First-principles data

TS for the homogeneous vapor-phase exchange of ligands that converts MoOCl₄ and Ga(CH₃)₃ into MoO(CH₃)Cl₃ and Ga(CH₃)₂Cl, reaction path with spin multiplicity 1 / ωB97X-D3(BJ) / forming Ga–Cl bond length 2.25 Å / Mayer's bond order for the nascent gallium-chlorine bond 0.67